First-principles data

| compound | symmetry | theory | resistivity–mean free path product along the worst axis [×10⁻¹⁶ Ω m²] | spin polarization of the current [%] |
|---|---|---|---|---|
| PaTcPO | #129 | r²SCAN | 148 | -27 |